DFT results

TiSi (Cmmm), neutral Ti vacancy, 32-atom cell by BEEF-vdW -> density of states within about 0.4 eV of the Fermi level 0.653 states/eV per atom
Nb3Rh (Pm-3n), As substituting for Rh, 1 in 8 by hybrid DFT (HSE06) -> density of states within about 0.4 eV of the Fermi level 0.549 states/eV per atom